Calculations on the complex formed by an Y substitutional on Hf and an interstitial Li atom in baddeleyite-type HfO2 (charge +1, spin 1/2, about C1 symmetry, nucleus: Hf with 7 O at 2.04 to 2.20 Å, 2.1 Å from the atom with the most spin) with DFT-HSE06 (remark: a lower, rearranged state exists; the isotropic part lacks core polarization) yield an isotropic component of the ¹⁷⁷Hf hyperfine tensor of -20.7 MHz and an axial part (A∥ − A_iso)/2 of the ¹⁷⁷Hf hyperfine tensor of -0.76 MHz.